Calculated properties

| formula | space group | theory | remark | magnetic moment [μB per atom] |
|---|---|---|---|---|
| FeRb3S3 | Cmce | DFT (r2SCAN) | - | 0.00 |
| Hg3KPd2 | Cmcm | DFT (r2SCAN) | - | 0.00 |
| GaSiTa3 | Pmc2_1 | DFT (r2SCAN) | - | 0.00 |
| NiRhGe2 | Pmc21 | DFT (r2SCAN) | - | 0.00 |
| PSe2Tb3 | Immm | DFT (r2SCAN) | 4f moments left out | 0.00 |
| Ag16Ga15InS8Se24 | P1 | hybrid DFT (HSE06) | - | 0.00 |
| GaInMg3O6 | R3m | HSEsol | - | 0.00 |
| ScZn2Ge | P4/mmm | DFT (r2SCAN) | - | 0.00 |
| C3Nb2Zr | P-3m1 | DFT (r2SCAN) | - | 0.00 |
| BaMgO5Y2 | Immm | r2SCAN+rVV10 | - | 0.00 |
| Zr15GaSi16 | C2 | DFT (r2SCAN) | - | 0.00 |
| MgZn2BeO4 | I-42m | hybrid DFT (HSE06) | - | 0.00 |